| Formula | Symmetry | Case | Theory | Remark | Result |
|---|---|---|---|---|---|
| monoclinic ZrO2 | P21/c | N on O's site next to Sc on Zr's site, charge -1, spin 1/2, on the O site with 4 Zr at a mean 2.21 Å, about C1 symmetry, nucleus: O with 3 Zr at 2.13 to 2.25 Å and 1 Sc at 2.20 Å, 2.75 Å from the atom with the most spin | DD-PBE0 on HSE06 geometries | this charge is never the stable one | ¹⁷O hyperfine coupling (A_xx + A_yy + A_zz)/3 -9.39 MHz; electron–nuclear dipolar coupling constant T for ¹⁷O (A∥ = A_iso + 2T) -5.16 MHz; ¹⁷O quadrupolar coupling constant C_Q -0.78 MHz; integrated spin magnetization in the atom's Voronoi volume 0.029 electrons |
| bilayer of GaSe-type Ga2SSe (Se-Ga-Ga-S from the bottom) on PtSe2 in AbC AbbA stacking | - | stacking sequence read from the bottom up, capital letters denote anions, lattice-matched by strain | DFT-LDA | not checked against measurements | valence band maximum with respect to the top-surface vacuum level -5.505 eV; conduction band minimum relative to the top vacuum level -4.409 eV |
| RuSi | Pm-3m, No. 221 | relaxed [100] tensile loading at a fixed hydrostatic pressure of 8 GPa, with the pressurized crystal as the stress and strain reference | r²SCAN | past the first instability in r2SCAN | relative change in volume ΔV/V_0 under 10% tensile strain 4.6 %; relative change in volume ΔV/V_0 under 10.9% tensile strain 4.8 %; relative change in volume ΔV/V_0 under 12.5% tensile strain 4.9 %; relative change in volume ΔV/V_0 under 15% tensile strain 5.1 % |
| slab model of the antipolar orthorhombic Pbca HfO₂ (100) surface (free-standing, 6 cation layers) | - | Miller indices referred to a 10.0 × 5.2 × 5.0 Å cell, 1 HCl adsorbed per 26 Å² surface cell on each side | PBEsol on r2SCAN+rVV10 geometries | not checked against measurements; the bare film is only metastable | binding energy per adsorbed HCl relative to the pristine film (negative for favorable binding) -1.932 eV |
| orthorhombic HfO2(100) on amorphous SiO2 | - | Hf atom (bonded to 7 O at 2.00 to 2.30 Å; 3.0 Å from the defect's centre; 1.1 Å into the orthorhombic HfO2 from the interface) at interstitial H (charge +1; 1.4 Å into the amorphous SiO2 from the interface) in a stack | HSE06 ΔSCF | atoms' shifts narrowly missed their lab check; one small model of the interface; the frozen core made Hf's shifts 21% too large in test molecules | Hf 4f BE shift vs. the same atom without the defect 0.63 eV |
| 4H-SiC(0001), with one H on each top Si atom | - | etch step (*C)3Si• + CHF3(g) → (*C)3SiF + CHF2(g) (the dangling bond taking F from CHF3), 0.98 nm² cell | r2SCAN+rVV10 | on the hexagonally stacked one of this polytype's two terraces; charges from the smooth valence density | AIM atomic charge of the reacting Si at the TS geometry 2.44 e; AIM atomic charge of the reacting C at the TS geometry 1.55 e; AIM atomic charge of the reacting F at the TS geometry -0.67 e |
| fluorinated rutile GeO₂ (110) facet with 5.6 × 10¹⁴ terminal F/cm² and 5.6 × 10¹⁴ bridging F/cm², after replacement of 1.9 × 10¹⁴ O/cm² by 2 F each | - | cell area 1.07 nm² | r2SCAN+rVV10 | a rebuilt layer, which a real surface needn't reach; sensitive to the slab's thickness | valence band maximum of the slab's upper half relative to vacuum -9.81 eV; E_CBM − E_vac for the slab's top half -6.95 eV |
| SiO₂/Si(001) interface at a compressive biaxial strain of 1.5% | - | Si atom (bonded to 4 O at 1.53 to 1.68 Å; 1.5 Å from the defect's centre; 4.0 Å into the amorphous SiO2 from the interface) at an O dangling bond (backed by one Si) (charge -1; 5.4 Å into the amorphous SiO2 from the interface) in a stack | HSE06 ΔSCF | atoms' shifts narrowly missed their lab check; one small model of the interface; the frozen core made Si's shifts 12% too large in test molecules; includes this model's interface dipole | binding-energy shift of the Si 2p photoemission line from its mean position in the defect-free Si interior 1.02 eV |
| Al-doped tetragonal (P42/nmc) HfO₂ with Al on 12.5% of cation sites and compensating vacancies on 3.12% of O sites | - | film constrained in plane to the (001) net of the polar phase, biaxially strained by 0%, own lowest-energy orientation, alloy modeled by one Hf₂₈Al₄O₆₂ SQS | r2SCAN+rVV10 | this method missed its lab check; a more distorted form of the stress-free polar phase is lower; the tetragonal cell is distorted, and is tetragonal only on average | energy above the polar Pca2_1 film -41.1 meV per formula unit |
| reaction 13/6 [Al(N(CH3)2)3]2(g) + ZrCl4(g) → ZrAl3(s) + 4/3 AlCl3(g) + 13 CH3NCH2(g) + 13/2 H2(g) | - | - | rev-vdW-DF2 | this method missed its lab check, putting depositions too far uphill | electronic contribution to the reaction energy 22.46 eV; Gibbs reaction energy at 200 °C, all gases at 1 bar each 6.87 eV; Gibbs reaction energy at 300 °C, all gases at 1 bar each 4.13 eV; Gibbs reaction energy at 400 °C, all gases at 1 bar each 1.39 eV |
| Si(111), with one OH on each top Si atom | - | band of the Si-O stretch of OH bonded to Si (5 modes per cell) at the reacting site before the step O-H* + MoO2Cl2 → O-MoO2Cl* + HCl, 1.2 nm² cell | r2SCAN+rVV10 | an idealized termination | minimum harmonic wavenumber among the band's modes 796 1/cm; highest harmonic normal-mode frequency within the band 834 1/cm |
| AuSn | P63/mmc | cleavage on the (10-10) plane, NiAs-type structure, cut between atomic planes 1.26 Å apart, with Sn outermost on both sides, reconstructed in a cell of 4.36 × 11.21 Å | RPBE on rescaled r2SCAN geometries | not checked against measurements | Griffith work of fracture after relaxation (both fracture surfaces together, lowest-energy structure identified by r2SCAN) 0.752 J m-2 |
| ZnF₂(110) with a single extra ZnF₂ formula unit | - | ligand transfer F* + Sn(acac)2 → acac* + SnF(acac), which hands acac to the added Zn atom (originally bonded to 5 F), cell area 1.65 nm² | r2SCAN+rVV10 | - | zero-point energy correction to the reaction energy, from separated reactants to separated products 0.00 eV |
| conversion of [MoO₂(C₂HO₄)₂(H₂O)] to [MoO₂(C₂HO₄)₂(C₂H₂O₄)] in water with uptake of C₂H₂O₄ and release of H₂O | - | ligand, in any protonation state: oxalate | ωB97M-V/SMD//B3LYP-D4 with 12 explicit outer waters | not checked against measurements, and ωB97M-V/SMD's mean absolute error on binding constants is 2.5 log units | common logarithm of the reaction equilibrium constant at 25 °C -6.5; Δ_rG⦵(25 °C) 37.3 kJ/mol |
| zinc blende GaN co-doped with 16.7% Mg and 16.7% Sn on the cation sites | - | 0 GPa, Ga₃₂Mg₈Sn₈N₄₈ quasirandom supercell, single configuration | r2SCAN+rVV10 | not checked against measurements | a-axis lattice constant 4.594 angstrom |
| bare rutile TiO₂(110) | - | recoil ejection of O from the surface, O sitting 1.11 Å below the top atom, 3-fold coordinated to substrate Ti, one run after a 11.02 eV kick straight out along the normal, lateral cell area 1.15 nm², 0 K | r2SCAN molecular dynamics | - | potential energy gain after 59.42 fs 8.95 eV |
| diffusion of the Si vacancy along the coincidence interface of tetragonal MoSi2(110) with Ta-terminated WC-type TaN(0001) | - | coincidence-site match of 4:9 surface cells, θ = 0.1°, TaN strain 2.8%, 2.5% | r²SCAN | this method missed its lab check; an idealized interface | segregation energy relative to the same defect in bulk MoSi₂ (negative = favourable) -1.43 eV |
| aqueous reaction SiF₃-NHSiH₃ + OH⁻ (Si–N scission, SiN_x cluster model) | - | associative pathway, 2 additional explicit waters, etchant concentration 1 mol/L | PBE0-D3(BJ)/SMD//B3LYP-D4 | this method missed its lab check | G_rel of the reactant complex (RC) at 25 °C, with the infinitely separated reactants set to zero -5.2 kJ/mol; relative Gibbs energy of TS1 (Si-O bond forming and H transfer, 25 °C, separated reactants taken as zero) 21.0 kJ/mol; Gibbs energy change from the separated reactants to the first intermediate (adduct) at 25 °C -78.6 kJ/mol; Gibbs energy ΔG of transition state 2 (transfer of hydrogen) relative to the infinitely separated reactants at 25 °C -26.7 kJ/mol; ΔG(separated reactants → adduct Int2) at 25 °C -26.4 kJ/mol; G(product complex) − G(separated reactants) at 25 °C -98.0 kJ/mol |
| β-Ga₂O₃ (C2/m) with substitutional Ta_Ga at a concentration of 3.2×10²¹ cm⁻³ (8.33% of Ga sites) | - | uncharged dopants in a regular array, each next to 6 oxygen atoms, r2SCAN lattice as before doping, mirror-only site symmetry, SOC ignored | TASK on r2SCAN geometries | not checked against measurements; dopant states pin the Fermi level, so the carrier count is an estimate | doping-induced shift of the lowest majority-spin CBM sublevel -0.127 eV; spectral weight carried by the lowest component of the split majority-spin conduction band edge 60 %; majority-spin energy shift due to doping of the second-lowest-lying level of the split conduction band bottom 0.292 eV; SW of the second-lowest conduction-band-edge sublevel, majority spin 36 % |
| reaction 3/2 ScCp2Cl(g) + 11/2 SiH2I2(g) → ScSi(s) + 1/2 ScCl3(g) + 2 SiHI3(g) + 5/2 SiI2(g) + 15/2 C2H2(g) + 9/2 H2(g) | - | - | ωB97M(2) with measured sublimation enthalpies and rev-vdW-DF2's formation energy of the solid | the same calculation in ωB97M-V missed its lab check | enthalpy of reaction at 298 K 20.43 eV |
| amorphous In-Zn mixed oxide with a molar In-to-Zn ratio of 2:1 | - | In atom (bonded to 5 O; 2.74 Å from the defect) at interstitial H (charge -1; as a hydroxyl; nearest metals Zn at 2.3 Å, In at 2.5 Å, In at 2.7 Å, In at 2.8 Å and In at 2.9 Å) | r²SCAN | not checked against measurements; a learned potential made the glass; it may ionize in a larger cell; metals trap two of the electrons, and in HSE06 such forms are almost never as stable as charge +1; without the cell's charged background, about 0.2 eV higher per unit of positive charge; with the core hole its sign may differ | In 1s binding energy shift without final-state effects, relative to the In average in the defect-free film 0.05 eV; initial-state In 1s core-level shift (CLS) from the same atom's binding energy in the pristine structure -0.05 eV |
| amorphous In-Ga mixed oxide with a molar In-to-Ga ratio of 1:5 | - | Ga atom (with a share of the trapped electrons; neighbours O at 1.91, 1.99 and 2.03 Å; H at 1.72 Å; nearest metal In at 2.75 Å; 1.72 Å from the defect) at an O vacancy holding one H (charge -1; as H on metal; the missing O was bonded to 1 In and 2 Ga; nearest metals In at 1.9 Å, Ga at 2.0 Å, Ga at 2.8 Å, Ga at 3.5 Å and Ga at 3.6 Å) | r²SCAN | a learned potential made the glass; it may ionize in a larger cell; metals trap two of the electrons, and in HSE06 such forms are almost never as stable as charge +1 | additional s electron count in the atom's sphere compared with its defect-free value 0.12 |
| a shorted capacitor of wurtzite AlN (0001) between Pt(111) electrodes | - | 8 cation planes thick, fcc Pt strained to fit the film, abrupt single-domain model, with 2/3 N added for each outermost cation at its top interface, polarized away from the top interface | LDA on r2SCAN+rVV10 geometries | the same calculation in HSE06 missed its lab check; an electrode reconstructed | n-type SBH (polarization away from the interface) 3.37 eV; electron Schottky barrier height with polarization pointing toward the interface 3.06 eV; hole barrier Φ_h at the interface with negative bound polarization charge 0.94 eV; p-type Schottky barrier with polarisation pointing towards the interface 1.25 eV |
| amorphous phase of In-Ga-Zn-O with 1:3:2 cation stoichiometry | - | In atom (bonded to 6 O; 3.35 Å from the defect) at an O vacancy holding two H (charge 0; as two H on metals; the missing O was bonded to 2 Ga and 2 Zn; nearest metals Zn at 1.9 Å, Ga at 2.0 Å, Ga at 2.1 Å, Zn at 2.4 Å and Zn at 3.4 Å) | r²SCAN | not checked against measurements; a learned potential made the glass; with the core hole its sign may differ | In 1s binding energy shift without final-state effects, relative to the In average in the defect-free film -0.16 eV; initial-state In 1s core-level shift (CLS) from the same atom's binding energy in the pristine structure 0.20 eV |